Computed values

Task: estimate the PBEsol result for a neutral F interstitial in Si3C2Ge [P-4m2] (48-atom cell).
Answer: electronic density of states near the Fermi level (within about 0.4 eV) 0.172 states/eV per atom

Q: What does vdW-DF2 give for Pt6ZnSb [Fm-3m]?
A: The electronic density of states near the Fermi level (within about 0.4 eV) is 0.561 states/eV per atom.

Task: estimate the r²SCAN result for Sc2Co3Si [P6_3/mmc].
Answer: electronic density of states near the Fermi level (within about 0.4 eV) 0.928 states/eV per atom

Task: estimate the N12-SX result for ordered LaAs0.5Sb0.5 [R-3m] (remark: doubtful: the average over energy may be far from the value at the Fermi level itself, and can even change the other way).
Answer: electronic density of states near the Fermi level (within about 0.4 eV) 0.103 states/eV per atom

Task: estimate the HSE06 result for the V_Si^0 defect in Sc4SiTe3 [P2/c] (supercell of 32 atoms).
Answer: electronic density of states near the Fermi level (within about 0.4 eV) 0.448 states/eV per atom

Task: estimate the PBEsol result for the Ca_In^0 defect in CaPd4In2Sn [R-3m] (supercell of 32 atoms).
Answer: electronic density of states near the Fermi level (within about 0.4 eV) 0.343 states/eV per atom

Q: What does PBEsol give for the Pb_Al defect in Cu4Al [P2_13] (12.5% Pb-doped)?
A: The electronic density of states near the Fermi level (within about 0.4 eV) is 0.254 states/eV per atom.

Task: estimate the LDA result for Ti4ZnN3 [P6_3/mmc].
Answer: electronic density of states near the Fermi level (within about 0.4 eV) 0.464 states/eV per atom

Q: What does vdW-DF3-opt1 give for the Cd_Al defect in ordered Hf3In0.5Al0.5 [P4/mmm] (1 of 4 replaced)?
A: The electronic density of states near the Fermi level (within about 0.4 eV) is 0.787 states/eV per atom.

Task: estimate the r²SCAN result for Cu substituting for Ru in RuCoNi2 [P-6m2] (11.1% Cu).
Answer: electronic density of states near the Fermi level (within about 0.4 eV) 1.110 states/eV per atom, spin polarisation of the electronic states near the Fermi level -39.19 %, net spin magnetization integrated over the cell 31.33 Bohr magnetons and largest on-site spin moment 2.054 Bohr magnetons

Q: What does PBEsol give for the Zr_Pb defect in plumbic oxide (PbO2) [Pnma] (1 of 8 replaced) (remark: doubtful: the average over energy may be far from the value at the Fermi level itself, and can even change the other way)?
A: The electronic density of states near the Fermi level (within about 0.4 eV) is 0.428 states/eV per atom.

Task: estimate the r²SCAN result for Ca6Pd5Ag [Cmmm].
Answer: electronic density of states near the Fermi level (within about 0.4 eV) 0.317 states/eV per atom

Q: What does r2SCAN+SOC give for the V_Ge^0 defect (4-fold site) in Ba2Cu4SnGe3 [P-4m2] (supercell of 30 atoms)?
A: The electronic density of states near the Fermi level (within about 0.4 eV) is 0.495 states/eV per atom.

Q: What does HSE12s+SOC give for Zr4AuAs [P4/mcc]?
A: The electronic density of states near the Fermi level (within about 0.4 eV) is 0.642 states/eV per atom.

Task: estimate the r²SCAN result for the V_Te^0 defect in NiTeS2 [R-3m] (supercell of 28 atoms).
Answer: electronic density of states near the Fermi level (within about 0.4 eV) 0.585 states/eV per atom

Task: estimate the N12 result for the Cu_Ni defect in Sc2RuNi [P4/mmm] (1 of 8 replaced).
Answer: electronic density of states near the Fermi level (within about 0.4 eV) 0.482 states/eV per atom

Q: What does r²SCAN give for Cd substituting for Al in U3Fe2NiAl3 [P-62m] (1 in 9) (remark: doubtful)?
A: The electronic density of states near the Fermi level (within about 0.4 eV) is 1.137 states/eV per atom, the spin polarisation of the electronic states near the Fermi level is 47.20 %, the net spin magnetization integrated over the cell is 12.72 Bohr magnetons and the largest on-site spin moment is 2.162 Bohr magnetons.

Task: estimate the BEEF-vdW result for the Al_Sn defect in La4Sn3 [I-43d] (1 of 12 replaced).
Answer: electronic density of states near the Fermi level (within about 0.4 eV) 0.777 states/eV per atom

Q: What does HSE06 give for Ca3Nb3Ir6Al2Zn [F222]?
A: The electronic density of states near the Fermi level (within about 0.4 eV) is 0.518 states/eV per atom.

Task: estimate the r2SCAN+rVV10+SOC result for the V_Pt^0 defect (site 1 of 4) in Pt4NiCuAl9 [Cm] (supercell of 45 atoms).
Answer: electronic density of states near the Fermi level (within about 0.4 eV) 0.421 states/eV per atom

Q: What does PBEsol+SOC give for Li2IrI6 [P-31m]?
A: The electronic density of states near the Fermi level (within about 0.4 eV) is 0.568 states/eV per atom.

Task: estimate the HSE06 result for TaW2 [I4/mmm].
Answer: electronic density of states near the Fermi level (within about 0.4 eV) 0.388 states/eV per atom

Task: estimate the PBEsol result for the B_C defect (site 6 of 7) in Hf3Ta4C7 [Cm] (1 of 21 replaced).
Answer: electronic density of states near the Fermi level (within about 0.4 eV) 0.257 states/eV per atom

Q: What does r²SCAN give for Ca3RuFe2O9 [P-3m1]?
A: The electronic density of states near the Fermi level (within about 0.4 eV) is 0.182 states/eV per atom, the spin polarisation of the electronic states near the Fermi level is -24.22 % and the largest on-site spin moment is 3.228 Bohr magnetons.